Simulation summary

At the r2SCAN with HSE06 band edges level, Ag on Hf's site in monoclinic HfO2 (space group P21/c) (remark: less sure for a partly filled d or f shell; the host's gap may be too narrow) shows a transition level above valence band (+1/0) of 0.87 eV, a transition level below conduction band (+1/0) of 4.82 eV, a transition level above valence band (0/-1) of 1.12 eV, a transition level below conduction band (0/-1) of 4.57 eV, a transition level above valence band (-1/-2) of 2.21 eV and a transition level below conduction band (-1/-2) of 3.47 eV. At the ωB97X-D3(BJ) level, gaseous MeNHNH2⁺ (doublet, cation of: methylhydrazine) shows a shortest C-H bond length of 1.088 Å, a longest C-H bond length of 1.094 Å, a C-N bond length of 1.457 Å, a N-H bond length of 1.012 Å and a N-N distance of 1.311 Å. According to PBEsol ΔSCF on r2SCAN+rVV10 geometries, an S atom (in CH3O3S; bonded to 3 O and C) of reacted MeSO3H (split into CH3O3S (on Si) and H (on O)) on dried amorphous SiO2, with strained, exposed Si and 1.4 free OH per nm² (coverage 0.69 per nm²) (remark: not checked against measurements; one small patch, and a learned potential made the glass; the surface is metastable, as it has a lower form; other products may be lower) has a core-level S 2p3/2 binding-energy shift (relative to S bonded to 3 O and C in gaseous MeSO3H) of -0.01 eV. At the HSE06 band edges on the r2SCAN+rVV10 line-up level, an orthorhombic (Pca2_1) ZrO$_2$(001) ferroelectric capacitor with Ru(0001) electrodes at zero bias (8 cation planes thick, hcp Ru strained to fit the film, abrupt single-domain model, polarization counted from cubic fluorite) (remark: this method missed its lab check; the electrode is strained by up to 5.5%) shows an electron barrier (interface that the polarization points away from) of 2.39 eV, an electron barrier (interface that the polarization points toward) of 2.59 eV, a hole barrier (interface that the polarization points away from) of 3.16 eV and a hole barrier (interface that the polarization points toward) of 2.96 eV. According to harmonic transition-state theory on RPBE//rev-vdW-DF2, the H-elimination step cyclo[CH$_2$CH$_2$CH$_2$CH$_2$CH$_2$]* → cyclo[CH$_2$CH$_2$CH$_2$CH$_2$CH]* + H* on an Mo(111) slab (remark: the reactant is unbound in this method, so this means little) has a log10 of the forward rate constant in s⁻¹ (200 °C) of 6.3, a log10 of the forward rate constant in s⁻¹ (300 °C) of 7.2 and a log10 of the forward rate constant in s⁻¹ (400 °C) of 7.8. According to rev-vdW-DF2 with HSE06 band edges, As substituting for O (As$_{O}$) in cuprite (Cu$_2$O) (with the pure elements as reservoirs) (remark: not converged with the cell's size; not checked against measurements) has a formation energy with Fermi level in mid gap of 3.12 eV and a most stable charge with Fermi level in mid gap of 0.00 e. At the HSE06 + transition-state theory with a kT/h prefactor level, a near-interface Ga dangling bond backed by three N, SiO$_2$ on the polar faces of Al$_{0.25}$Ga$_{0.75}$N (0.6 Å into the Al0.25Ga0.75N from interface 1, the metal face, (0001), of Al0.25Ga0.75N against SiO2, total charge 0, reaction: among the atoms of Ga• + HF, a step that breaks O-H and forms O-H) (remark: one path at one site in one model; a more direct path may be much lower; not checked against measurements) shows a log10 of the zero-point-corrected reverse rate per second (at 125 °C) of 5.9 and a log10 of the zero-point-corrected reverse rate per second (at 400 °C) of 9.0. According to r2SCAN+rVV10, trisilylamine adsorbed on W(110), with half a layer of O in threefold hollows (2×1) (coverage 0.88 per nm², intact) (remark: at best metastable, as a reacted form is lower in r2SCAN+rVV10) has a shortest bond from adsorbate H to surface W of 1.95 Å, a largest change in Si-H bond length on adsorption of 0.073 Å and a largest change in Si-N bond length on adsorption of 0.021 Å.